W2AlGaSe8 (No. 8) by LDA => alloy formation enthalpy from the C2/m parent compounds WAlSe4 and WGaSe4 0.965 meV atom⁻¹
Nb4WCr3N4 (P4mm), neutral Nb vacancy (site 2 of 4), 48-atom cell, from the pure elements by HSE (remark: doubtful: it includes the strain energy of another functional's geometry) => ΔE_f 4.4 eV